* Rh4NiSi2 in R-3m: vdW-DF-C09 (remark: doubtful: it includes the strain energy of another functional's geometry) enthalpy of formation -0.56 eV/atom
* ScCr<sub>5</sub> in C2/m: DFT-HSE06 enthalpy of formation 1.17 eV/atom
* SrY<sub>4</sub>In<sub>5</sub> in P4/mmm: DFT-PBEsol enthalpy of formation -0.53 eV/atom
* In<sub>6</sub>GaSn<sub>2</sub> in C2/m: DFT-PBEsol enthalpy of formation 0.00 eV/atom
* TaNb<sub>2</sub>Mo<sub>2</sub>W<sub>6</sub> in Cm: DFT-r2SCAN enthalpy of formation -0.08 eV/atom
* In3GaSb4 in Amm2: PET-MAD-S 1.6 (machine-learned potential) enthalpy of formation -0.14 eV/atom
* BaSrPd<sub>2</sub>Te<sub>2</sub> in Pc: optB88-vdW (remark: doubtful: it includes the strain energy of another functional's geometry) enthalpy of formation -1.23 eV/atom
* SrCa<sub>3</sub>Cd<sub>4</sub>P<sub>6</sub> in Cm: PBEsol+D3(BJ) (remark: doubtful: it includes the strain energy of another functional's geometry) enthalpy of formation -0.75 eV/atom
* Mg<sub>6</sub>Se<sub>2</sub>STe<sub>3</sub> in P31m: DFT-PBEsol enthalpy of formation -1.02 eV/atom
* Ag<sub>2</sub>GeS<sub>2</sub>Te in Imm2: SevenNet-0 (machine-learned potential) enthalpy of formation -0.20 eV/atom
* Cs<sub>2</sub>SnZn<sub>2</sub>Te<sub>4</sub> in C2/m: PET-MAD-S 1.6 (machine-learned potential) enthalpy of formation -0.80 eV/atom
* Nb<sub>3</sub>W<sub>2</sub>Mo<sub>3</sub> in P-1: DFT-HSE06 (remark: doubtful: it includes the strain energy of another functional's geometry) enthalpy of formation -0.13 eV/atom
* Mo<sub>2</sub>C in I4/mcm: DFT-r2SCAN enthalpy of formation 0.19 eV/atom [measured: Mo2C (phase not stated): formation enthalpy -45.56 kJ/mol (298 K)]
* HfSn4S9Se in Cm, sheet, 1 layer: r2SCAN+D3(BJ) enthalpy of formation -0.73 eV/atom
* Zr6C3O2 in C2/m: DFT-PBEsol enthalpy of formation -1.64 eV/atom
* FeRh<sub>3</sub>Al<sub>2</sub> in P4/mmm: DFT-PBEsol enthalpy of formation -0.73 eV/atom
* SrCaSe<sub>2</sub>S<sub>2</sub> in Pnc2: mBEEF enthalpy of formation -1.48 eV/atom
* ZrInSn<sub>2</sub> in P4/mmm: DFT-r2SCAN enthalpy of formation -0.23 eV/atom
* Sc<sub>2</sub>Zn in Pnma: DFT-r2SCAN enthalpy of formation -0.32 eV/atom
* BaMg<sub>2</sub>AuAg in I4mm: PBEsol+D3(BJ) (remark: doubtful: it includes the strain energy of another functional's geometry) enthalpy of formation -0.36 eV/atom
* MgYPd<sub>5</sub>AsP in P4mm: DFT (LDA) (remark: doubtful: it includes the strain energy of another functional's geometry) enthalpy of formation -0.82 eV/atom
* Zr<sub>2</sub>VFe<sub>3</sub> in P6<sub>3</sub>/mmc: MACE-MPA-0 (machine-learned potential) enthalpy of formation -0.27 eV/atom
* PtPdTe<sub>2</sub>Se<sub>2</sub> in P2<sub>1</sub>/c: rVV10 (remark: doubtful: it includes the strain energy of another functional's geometry) enthalpy of formation -0.18 eV/atom
* chalcopyrite CuInSe2 in I-42d: SevenNet-l3i5 (machine-learned potential) enthalpy of formation -0.44 eV/atom [measured: formation enthalpy -200 kJ/mol, or -0.52 eV/atom]